First-principles data

HSE06//r2SCAN+rVV10 gives F-exchanged Ge(100)-(2×1):Cl (one Cl per dimer atom) with 1.6 Cl per nm² converted to F (1.28 nm² surface cell) (remark: r2SCAN+rVV10 missed its lab check on level shifts) a shift of the vacuum level from the unmodified surface, relative to the potential deep in the slab of 0.16 eV. HSE06//r2SCAN+rVV10 gives initially bare rutile GeO2(110), after replacing 5.6 O per nm² by S (1.07 nm² surface cell) (remark: a rebuilt layer, which a real surface needn't reach; sensitive to the slab's thickness) a shift of the vacuum level from the unmodified surface, relative to the potential deep in the slab of -0.20 eV. RPBE//r2SCAN+rVV10 gives initially bare Si(111), with adatoms and rest atoms (2×2), after adsorbing 11.7 F per nm² (1.53 nm² cell) (remark: a rebuilt layer, which a real surface needn't reach; r2SCAN+rVV10 missed its lab check on level shifts) a shift of the vacuum level from the unmodified surface, relative to the potential deep in the slab of 1.55 eV. rev-vdW-DF2//r2SCAN+rVV10 predicts that rutile SnO2(110), initially clean, with 6.2 adsorbed H per nm² (1.29 nm² surface cell) (remark: a rebuilt layer, which a real surface needn't reach; electrons probably enter the slab's conduction band, so it's sensitive to the cell and method; sensitive to the slab's thickness) has a shift of the vacuum level from the unmodified surface, relative to the potential deep in the slab of -2.15 eV. rev-vdW-DF2//r2SCAN+rVV10 predicts that rearranged clean β-Si3N4(0001) following N → 3 Br substitution at 2.0 sites/nm² (1.50 nm² surface cell) (remark: a rebuilt layer, which a real surface needn't reach) has a shift of the vacuum level from the unmodified surface, relative to the potential deep in the slab of 0.18 eV. rev-vdW-DF2//r2SCAN+rVV10 gives initially bare hexagonal La2O3(0001), after replacing 3.3 O per nm² by 2 Br each (1.20 nm² cell) (remark: a rebuilt layer, which a real surface needn't reach) a shift of the vacuum level from the unmodified surface, relative to the potential deep in the slab of 1.64 eV. RPBE//r2SCAN+rVV10 gives HCl/a-HfO2 (coverage 7.5 nm⁻², clean starting surface) (1.20 nm² surface cell) (remark: a rebuilt layer, which a real surface needn't reach; one patch of a glass that a learned potential made) a shift of the vacuum level from the unmodified surface, relative to the potential deep in the slab of 1.27 eV. rev-vdW-DF2//r2SCAN+rVV10 gives 3.1 HF nm⁻² adsorbed on fluorinated anatase TiO2(001) bearing 4.7 terminal F nm⁻² (1.28 nm² surface cell) (remark: a rebuilt layer, which a real surface needn't reach) a shift of the vacuum level from the unmodified surface, relative to the potential deep in the slab of -0.59 eV. r2SCAN+rVV10 predicts that S-substituted bixbyite Y2O3(111) (6.2 O per nm² replaced by S, starting from the bare surface) (1.94 nm² surface cell) (remark: a rebuilt layer, which a real surface needn't reach) has a shift of the vacuum level from the unmodified surface, relative to the potential deep in the slab of 2.08 eV.